Computed values

| crystal | space group | functional | remark | result | measured |
|---|---|---|---|---|---|
| triclinic FeMn3Se5 | P1 | HSE | - | magnetization M 1.00 μ_B/atom | - |
| tetragonal Na4S4Ti | I-42m | r2SCANh | - | magnetization M 0.00 μ_B/atom | - |
| hexagonal Bi3CuSm3Y2 | P6_3/mcm | r²SCAN | 4f moments left out; the magnetic order is undecided | maximum atomic magnetic moment μ_max 0.34 Bohr magnetons; magnetisation μ_0M 0.10 T; magnitude of the spin polarisation of the Fermi-level density of states 17 %; energy of the lowest non-ferromagnetic order relative to the ferromagnetic state 0.0 meV per magnetic atom | - |
| monoclinic GaRb5Se4 | P2_1/m | GGA-PBE | - | formation energy from the elements -1.02 eV atom⁻¹ | - |
| CdI2-type iron(II) bromide | - | GGA-PBE | - | mass density 4.13 g/cm3; decomposition energy ΔE_d (compound minus competing phases) -3 meV per atom; crystal binding energy relative to isolated atoms 2.99 eV atom⁻¹; DOS at E_F 0.85 per eV per atom | density = 4.636 g/cm³ (C6), cohesive energy = 3.09 eV per atom (heats of formation) |
| SmAg3(PO4)3 | Fm-3c | r²SCAN | - | mean atomic volume 13.8 Å3/atom | - |
| trigonal CdSbTeY | P3m1 | GGA-PBE | - | mass density 5.66 g/cm3; decomposition energy ΔE_d (compound minus competing phases) 62 meV per atom; crystal binding energy relative to isolated atoms 3.29 eV atom⁻¹ | - |
| orthorhombic CsLuMgO3 | Cmcm | HSE | - | calculated VBM–CBM gap 5.07 eV | - |
| tetragonal Be2FeNiSi | I4mm | r²SCAN | - | formation energy from the elements -0.26 eV atom⁻¹ | - |
| orthorhombic BBr3FrH | Pnma | DD-r2SCANH with spin-orbit coupling | - | calculated VBM–CBM gap 7.49 eV | - |
| B12O17Cl2 | C2 | r2SCAN+rVV10 | - | magnetization M 0.00 μ_B/atom | - |
| orthorhombic BeIrV | Pnma | r²SCAN | - | DOS at E_F 0.545 per eV per atom | - |
| chalcostibite copper antimony disulfide | - | r2SCAN+rVV10 | - | mass density 5.04 g/cm3; decomposition energy ΔE_d (compound minus competing phases) 2 meV per atom; crystal binding energy relative to isolated atoms 3.60 eV atom⁻¹ | density = 4.95 g/cm³ (chalcostibite) |
| tetragonal Cs3FeO4 | P-42m | r2SCAN+U | - | magnetization M 0.00 μ_B/atom | - |
| trigonal O6Pa2Sr | P-31m | r²SCAN | - | formation energy from the elements -3.69 eV atom⁻¹ | - |
| triclinic INa2NiO6 | P1 | r2SCAN+U | - | mass density 4.54 g/cm3; decomposition energy ΔE_d (compound minus competing phases) -35 meV per atom | - |
| cubic cesium chromium trichloride | Pm-3m | r2SCAN+rVV10 | - | maximum atomic magnetic moment μ_max 3.55 Bohr magnetons; magnetisation μ_0M 0.37 T; magnitude of the spin polarisation of the Fermi-level density of states 100 %; energy of the lowest non-ferromagnetic order relative to the ferromagnetic state 34.9 meV per magnetic atom | CsCrCl3 (phase not stated): ordered moment = 3.2 μB (for Cr, neutron diffraction) |
| hexagonal Hf3Sb3Zr2 | P6_3/mcm | r2SCAN+rVV10 | - | mean atomic volume 21.7 Å3/atom | - |
| monoclinic CuKMo2O8 | C2/m | r²SCAN | - | mean atomic volume 16.8 Å3/atom | - |
| triclinic MnO4Sb | P-1 | r2SCAN+rVV10 | - | maximum atomic magnetic moment μ_max 3.23 Bohr magnetons; magnetisation μ_0M 0.00 T; energy of the lowest non-ferromagnetic order relative to the ferromagnetic state -27 meV per magnetic atom | - |
| tetragonal AsLiOs | P4/nmm | r²SCAN | - | mass density 9.12 g/cm3; decomposition energy ΔE_d (compound minus competing phases) 140 meV per atom; crystal binding energy relative to isolated atoms 4.51 eV atom⁻¹; DOS at E_F 0.31 per eV per atom | - |
| tetragonal silver tetrafluoroaurate | P4/mcc | HSE | - | calculated VBM–CBM gap 3.13 eV | - |
| orthorhombic HfK2P2 | Ibam | GGA-PBE | - | mean atomic volume 32.0 Å3/atom | - |
| Cs2Ag3ZrF12 | R-3m | r²SCAN | - | formation energy from the elements -2.48 eV atom⁻¹ | - |